First-principles data

NiLaBN in P4/nmm | RPBE | density of states within about 0.2 eV of the Fermi level 0.455 states/eV per atom
WRuN in P4/nmm | DFT (r2SCAN) | density of states within about 0.2 eV of the Fermi level 0.676 states/eV per atom
Al5V2 in P4/mbm, (100) slab, thickness t = 9.0 Å | revPBE | density of states within about 0.2 eV of the Fermi level 0.920 states/eV per atom
Li2AuGa in F-43m, (110) surface, 4.4 Å film | r2SCAN+SOC | density of states within about 0.2 eV of the Fermi level 0.223 states/eV per atom